formula & space group & system & method & remark & isotropic hyperfine coupling constant of ¹⁷⁷Hf [MHz] & b(¹⁷⁷Hf) in A∥ = a + 2b [MHz] \\
\hline
monoclinic hafnium dioxide & P21/c & C on the O site (C_{O}), charge +3, spin 1/2, on the O site with 3 Hf at a mean 2.08 Å, about C1 symmetry, nucleus: Hf with 7 O at 2.07 to 2.20 Å, 2.91 Å from the atom with the most spin & r²SCAN on HSE06 geometries & the isotropic part lacks core polarization & 14.9 & 1.66 \\